Crystal & Space group & Functional & Remark & Result \\
\hline
CoMn$_2$Ti$_3$(PO$_4$)$_6$ & P1, No. 1 & r2SCAN+U & - & 11 component of the elastic stiffness tensor in Voigt notation 197 GPa; 12 component of the elastic stiffness tensor in Voigt notation 91.7 GPa; 13 component of the elastic stiffness tensor in Voigt notation 91.0 GPa; 22 component of the elastic stiffness tensor in Voigt notation 207 GPa; 23 component of the elastic stiffness tensor in Voigt notation 92.4 GPa; 33 component of the elastic stiffness tensor in Voigt notation 209 GPa \\
YAgTeSe & P2$_1$, No. 4 & r2SCAN+rVV10 & - & 46 component of the elastic stiffness tensor in Voigt notation -0.2 GPa \\
CuIrS$_4$ & P2$_1$/c, No. 14 & r²SCAN & - & 11 component of the elastic stiffness tensor in Voigt notation 215 GPa; 12 component of the elastic stiffness tensor in Voigt notation 55.0 GPa; 13 component of the elastic stiffness tensor in Voigt notation 58.6 GPa; 22 component of the elastic stiffness tensor in Voigt notation 249 GPa; 23 component of the elastic stiffness tensor in Voigt notation 83.4 GPa; 33 component of the elastic stiffness tensor in Voigt notation 252 GPa \\
MnSbO$_4$ & Cmmm, No. 65 & r2SCAN+U & - & 44 component of the elastic stiffness tensor in Voigt notation 67.4 GPa; 55 component of the elastic stiffness tensor in Voigt notation 91.4 GPa; 66 component of the elastic stiffness tensor in Voigt notation 29.1 GPa \\
lutetium orthotantalate (LuTaO$_4$) & P2$_1$/c, No. 14 & r²SCAN & elastically unstable & 11 component of the elastic stiffness tensor in Voigt notation 215 GPa; 12 component of the elastic stiffness tensor in Voigt notation 79.3 GPa; 13 component of the elastic stiffness tensor in Voigt notation 70.3 GPa; 22 component of the elastic stiffness tensor in Voigt notation 302 GPa; 23 component of the elastic stiffness tensor in Voigt notation 87.5 GPa; 33 component of the elastic stiffness tensor in Voigt notation 282 GPa \\
C$_{12}$H$_{12}$F$_6$N$_4$Si & P$\bar{1}$, No. 2 & r2SCAN+rVV10 & - & 11 component of the elastic stiffness tensor in Voigt notation 61.7 GPa; 12 component of the elastic stiffness tensor in Voigt notation 23.7 GPa; 13 component of the elastic stiffness tensor in Voigt notation 32.0 GPa; 22 component of the elastic stiffness tensor in Voigt notation 30.6 GPa; 23 component of the elastic stiffness tensor in Voigt notation 22.7 GPa; 33 component of the elastic stiffness tensor in Voigt notation 53.4 GPa \\
Ba2Sm2Fe4O11 & Cmmm & r2SCAN+U & - & 44 component of the elastic stiffness tensor in Voigt notation 78.9 GPa; 55 component of the elastic stiffness tensor in Voigt notation 120 GPa; 66 component of the elastic stiffness tensor in Voigt notation 73.2 GPa \\
SnGeSe$_2$ & P2$_1$/m, No. 11 & r2SCAN+rVV10 & - & 11 component of the elastic stiffness tensor in Voigt notation 35.2 GPa; 12 component of the elastic stiffness tensor in Voigt notation 33.6 GPa; 13 component of the elastic stiffness tensor in Voigt notation 12.6 GPa; 22 component of the elastic stiffness tensor in Voigt notation 81.7 GPa; 23 component of the elastic stiffness tensor in Voigt notation 11.5 GPa; 33 component of the elastic stiffness tensor in Voigt notation 52.6 GPa \\
BaSrAuSb & F$\bar{4}$3m, No. 216 & r2SCAN+rVV10 & - & 11 component of the elastic stiffness tensor in Voigt notation 78.8 GPa; 12 component of the elastic stiffness tensor in Voigt notation 19.8 GPa; 44 component of the elastic stiffness tensor in Voigt notation 16.1 GPa \\
NaSbF4 & P21/c & r2SCAN+rVV10 & - & 46 component of the elastic stiffness tensor in Voigt notation -1.5 GPa \\
AgAu$_2$F$_8$ & P$\bar{1}$, No. 2 & r2SCAN+rVV10 & - & 45 component of the elastic stiffness tensor in Voigt notation 1.2 GPa; 46 component of the elastic stiffness tensor in Voigt notation 5.0 GPa; 56 component of the elastic stiffness tensor in Voigt notation -1.0 GPa \\
Y$_4$In$_3$Ga & Pmm2, No. 25 & r²SCAN & - & 11 component of the elastic stiffness tensor in Voigt notation 101 GPa; 12 component of the elastic stiffness tensor in Voigt notation 53.6 GPa; 13 component of the elastic stiffness tensor in Voigt notation 35.0 GPa; 22 component of the elastic stiffness tensor in Voigt notation 89.5 GPa; 23 component of the elastic stiffness tensor in Voigt notation 37.4 GPa; 33 component of the elastic stiffness tensor in Voigt notation 133 GPa \\
KYMo$_2$O$_8$ & Pbcn, No. 60 & r²SCAN & - & 11 component of the elastic stiffness tensor in Voigt notation 106 GPa; 12 component of the elastic stiffness tensor in Voigt notation 20.8 GPa; 13 component of the elastic stiffness tensor in Voigt notation 28.5 GPa; 22 component of the elastic stiffness tensor in Voigt notation 32.4 GPa; 23 component of the elastic stiffness tensor in Voigt notation 23.7 GPa; 33 component of the elastic stiffness tensor in Voigt notation 71.7 GPa \\
6H-BaCrO3 & P63/mmc & r2SCAN+U & - & 11 component of the elastic stiffness tensor in Voigt notation 266 GPa; 12 component of the elastic stiffness tensor in Voigt notation 96.8 GPa; 13 component of the elastic stiffness tensor in Voigt notation 77.3 GPa; 33 component of the elastic stiffness tensor in Voigt notation 310 GPa; 44 component of the elastic stiffness tensor in Voigt notation 62.3 GPa \\
Ta3NbSe2 & P4mm & r2SCAN+rVV10 & - & 11 component of the elastic stiffness tensor in Voigt notation 255 GPa; 12 component of the elastic stiffness tensor in Voigt notation 117 GPa; 13 component of the elastic stiffness tensor in Voigt notation 33.1 GPa; 33 component of the elastic stiffness tensor in Voigt notation 74.0 GPa; 44 component of the elastic stiffness tensor in Voigt notation 28.8 GPa; 66 component of the elastic stiffness tensor in Voigt notation 110 GPa \\
Sc$_4$AsS$_3$ & Cmmm, No. 65 & r²SCAN & - & 44 component of the elastic stiffness tensor in Voigt notation 44.3 GPa; 55 component of the elastic stiffness tensor in Voigt notation 101 GPa; 66 component of the elastic stiffness tensor in Voigt notation 44.1 GPa \\
TaNbCo$_2$ & P2$_1$/m, No. 11 & r²SCAN & - & 46 component of the elastic stiffness tensor in Voigt notation 4.0 GPa \\
Sn$_2$TeSe$_3$ & Pmn2$_1$, No. 31 & r2SCAN+rVV10 & - & 44 component of the elastic stiffness tensor in Voigt notation 10.6 GPa; 55 component of the elastic stiffness tensor in Voigt notation 10.0 GPa; 66 component of the elastic stiffness tensor in Voigt notation 35.3 GPa \\
YPt$_2$Si$_2$ & I4/mmm, No. 139 & r²SCAN & elastically unstable & 11 component of the elastic stiffness tensor in Voigt notation 223 GPa; 12 component of the elastic stiffness tensor in Voigt notation 71.6 GPa; 13 component of the elastic stiffness tensor in Voigt notation 148 GPa; 33 component of the elastic stiffness tensor in Voigt notation 265 GPa; 44 component of the elastic stiffness tensor in Voigt notation 73.1 GPa; 66 component of the elastic stiffness tensor in Voigt notation -14.2 GPa \\
Co$_2$Ni$_4$Pd$_3$ & C2/m, No. 12 & r²SCAN & - & 46 component of the elastic stiffness tensor in Voigt notation 8.3 GPa \\
Ti6Sn2N & P-3m1 & r²SCAN & - & 11 component of the elastic stiffness tensor in Voigt notation 204 GPa; 12 component of the elastic stiffness tensor in Voigt notation 115 GPa; 13 component of the elastic stiffness tensor in Voigt notation 76.2 GPa; 33 component of the elastic stiffness tensor in Voigt notation 239 GPa; 44 component of the elastic stiffness tensor in Voigt notation 49.9 GPa; 14 component of the elastic stiffness tensor in Voigt notation -29.7 GPa \\
BaAgSb & P6$_3$/mmc, No. 194 & r2SCAN+rVV10 & - & 11 component of the elastic stiffness tensor in Voigt notation 106 GPa; 12 component of the elastic stiffness tensor in Voigt notation 34.0 GPa; 13 component of the elastic stiffness tensor in Voigt notation 24.4 GPa; 33 component of the elastic stiffness tensor in Voigt notation 57.4 GPa; 44 component of the elastic stiffness tensor in Voigt notation 28.0 GPa \\
K$_2$Na$_4$Be$_2$O$_5$ & P4$_2$/mnm, No. 136 & r²SCAN & - & 11 component of the elastic stiffness tensor in Voigt notation 97.4 GPa; 12 component of the elastic stiffness tensor in Voigt notation 54.3 GPa; 13 component of the elastic stiffness tensor in Voigt notation 34.8 GPa; 33 component of the elastic stiffness tensor in Voigt notation 102 GPa; 44 component of the elastic stiffness tensor in Voigt notation 7.8 GPa; 66 component of the elastic stiffness tensor in Voigt notation 51.8 GPa \\
SrRuTaO$_6$ & P312, No. 149 & r²SCAN & - & 11 component of the elastic stiffness tensor in Voigt notation 227 GPa; 12 component of the elastic stiffness tensor in Voigt notation 112 GPa; 13 component of the elastic stiffness tensor in Voigt notation 63.3 GPa; 33 component of the elastic stiffness tensor in Voigt notation 106 GPa; 44 component of the elastic stiffness tensor in Voigt notation 40.6 GPa; 15 component of the elastic stiffness tensor in Voigt notation 16.2 GPa \\
ScPd2Au6 & C2/m & r²SCAN & - & 11 component of the elastic stiffness tensor in Voigt notation 185 GPa; 12 component of the elastic stiffness tensor in Voigt notation 141 GPa; 13 component of the elastic stiffness tensor in Voigt notation 127 GPa; 22 component of the elastic stiffness tensor in Voigt notation 191 GPa; 23 component of the elastic stiffness tensor in Voigt notation 131 GPa; 33 component of the elastic stiffness tensor in Voigt notation 190 GPa \\
BiCu$_2$AlSe$_4$ & I$\bar{4}$2m, No. 121 & r2SCAN+rVV10 & - & 11 component of the elastic stiffness tensor in Voigt notation 78.8 GPa; 12 component of the elastic stiffness tensor in Voigt notation 62.9 GPa; 13 component of the elastic stiffness tensor in Voigt notation 54.2 GPa; 33 component of the elastic stiffness tensor in Voigt notation 72.9 GPa; 44 component of the elastic stiffness tensor in Voigt notation 2.3 GPa; 66 component of the elastic stiffness tensor in Voigt notation 5.5 GPa \\
SrCr$_2$F$_6$ & C2/m, No. 12 & r2SCAN+U & - & 11 component of the elastic stiffness tensor in Voigt notation 75.4 GPa; 12 component of the elastic stiffness tensor in Voigt notation 42.4 GPa; 13 component of the elastic stiffness tensor in Voigt notation 47.5 GPa; 22 component of the elastic stiffness tensor in Voigt notation 110 GPa; 23 component of the elastic stiffness tensor in Voigt notation 46.7 GPa; 33 component of the elastic stiffness tensor in Voigt notation 57.9 GPa \\
C$_{16}$H$_{15}$NO$_2$ & P$\bar{1}$, No. 2 & r2SCAN+rVV10 & - & 11 component of the elastic stiffness tensor in Voigt notation 17.7 GPa; 12 component of the elastic stiffness tensor in Voigt notation 5.6 GPa; 13 component of the elastic stiffness tensor in Voigt notation 6.5 GPa; 22 component of the elastic stiffness tensor in Voigt notation 22.2 GPa; 23 component of the elastic stiffness tensor in Voigt notation 5.5 GPa; 33 component of the elastic stiffness tensor in Voigt notation 19.5 GPa \\
monoclinic Ag$_2$CeK$_2$Se$_4$ & #12 & r2SCAN+rVV10 & - & 46 component of the elastic stiffness tensor in Voigt notation 2.1 GPa \\
NbVSe$_4$ & P2/m, No. 10 & r2SCAN+rVV10 & - & 11 component of the elastic stiffness tensor in Voigt notation 112 GPa; 12 component of the elastic stiffness tensor in Voigt notation 20.7 GPa; 13 component of the elastic stiffness tensor in Voigt notation 11.8 GPa; 22 component of the elastic stiffness tensor in Voigt notation 118 GPa; 23 component of the elastic stiffness tensor in Voigt notation 13.0 GPa; 33 component of the elastic stiffness tensor in Voigt notation 44.8 GPa \\
dichromium carbide (Cr$_2$C) & Pbcn, No. 60 & r²SCAN & - & 44 component of the elastic stiffness tensor in Voigt notation 104 GPa; 55 component of the elastic stiffness tensor in Voigt notation 140 GPa; 66 component of the elastic stiffness tensor in Voigt notation 92.8 GPa \\
Mg2Ru5GaB2 & Pmc21 & r²SCAN & - & 11 component of the elastic stiffness tensor in Voigt notation 360 GPa; 12 component of the elastic stiffness tensor in Voigt notation 144 GPa; 13 component of the elastic stiffness tensor in Voigt notation 149 GPa; 22 component of the elastic stiffness tensor in Voigt notation 272 GPa; 23 component of the elastic stiffness tensor in Voigt notation 158 GPa; 33 component of the elastic stiffness tensor in Voigt notation 268 GPa \\